Calculated properties

Compound	System	Method	Remark	Result
amorphous Si3N4 with 4.3 NH2 and 4.3 NH per nm²	reaction N-H* + Ru(tmm)(CO)3 → N-Ru(CO)3(tmm·H)* (Ru(tmm)(CO)3 = tricarbonyl(trimethylenemethane)ruthenium) at a full inhibitor layer of butylamine (bound by BuNH2 → C4H11N*; 1.7 per nm²), less one molecule per cell,, 1.16 nm² cell	r2SCAN+rVV10	not checked against measurements; its edge-sharing tetrahedra may be unusually reactive; one patch of a glass that a learned potential made; the slab has a lower form	ΔE_rxn (separated reactants → adsorbed products) -0.10 eV
pyrite-type PdSb2	r2SCAN-optimized geometry	r2SCAN + Boltzmann transport with a constant mean free path	this method missed its lab check; the bands' parts of the mean Hall coefficient nearly cancel, so unequal scattering could change even its sign	ordinary low-field Hall coefficient RH at 295 K (negative for electrons) 7.35 ×10⁻¹⁰ m³/C
PH3 on Si(100)-(2×1) with each dimer atom capped by a single F	coverage 0.85 × 10¹⁴ cm⁻², molecular state	r2SCAN+rVV10	-	minimum non-bonding separation of adsorbate P from surface F 2.98 Å; largest change in d(P–H) from the free to the adsorbed molecule -0.007 Å
amorphous In-Ga-Zn oxide (In:Ga:Zn = 4:1:1)	O atom (bonded to 1 In and 2 Ga at 1.89 to 2.06 Å), defect-free, quenched sample 2	HSE06 on r2SCAN geometries	such values missed their lab check; a learned potential made the glass; the sign means little, as η is near 1	oxygen-17 quadrupolar coupling C_Q -4.80 MHz
clean (110) surface of tungsten	AlCl3 adsorbed on a full inhibitor layer of (dimethylamino)trimethylsilane (bound by SiMe3(NMe2) → SiC5H14N* + ½ H2; 2.0 per nm²), less one molecule per cell,, surface cell area 1.48 nm², p = 10 Pa	transition-state theory on rev-vdW-DF2//r2SCAN+rVV10	not checked against measurements; with estimated vibrations	common logarithm of the fraction of sites occupied by the intact molecule at equilibrium at 250 °C, disregarding reactions 0.0
indium gallium oxide (amorphous, 1 In per 5 Ga)	O vacancy (charge +1; the missing O was bonded to 2 In and 2 Ga; nearest metals Ga at 2.1 Å, In at 2.2 Å, In at 2.2 Å, Ga at 2.6 Å and Ga at 3.1 Å)	HSE	not checked against measurements; a learned potential made the glass	energy measured from the midpoint of the two neighbouring charge states' energies (never thermodynamically stable if positive) 0.23 eV
a-SiO2 (4.1 OH/nm²)	reaction [CHO2]* + Ru(EtCp)2 → EtCp* + [CHO2]Ru(EtCp) (Ru(EtCp)2 = bis(ethylcyclopentadienyl)ruthenium) at a full inhibitor layer of HCOOH (bound by HCOOH + OH* → CHO2* + H2O; 4.1 per nm²), less one molecule per cell,, 1.45 nm² of surface per supercell	rev-vdW-DF2//r2SCAN+rVV10	not checked against measurements; from a constrained structure, not a true saddle; one patch of a glass that a learned potential made; the constraint may raise the top; the slab has a lower form	ETS relative to the separated reactants 2.67 eV; energy barrier with respect to the adsorbed state 3.42 eV
vacuum-separated Hf0.5Zr0.5O2 (001) slab containing 6 cation planes and constructed from the non-centrosymmetric orthorhombic structure (space group Pca2_1)	polar axis c, Hf and Zr in alternate planes, 1×2 cell, with 2 × (OH⁻ added on the positive face and H⁺ added on the negative face), doped with 2 La for Hf and 1 O vacancy per 53 Å² cell, dopants in the outermost cation layer at the polarization's positive face	r2SCAN on r2SCAN+rVV10 geometries	not checked against measurements; includes a lasting rearrangement of the host	La solution energy with hexagonal La2O3 as reactant and monoclinic HfO2 as product -0.785 eV per La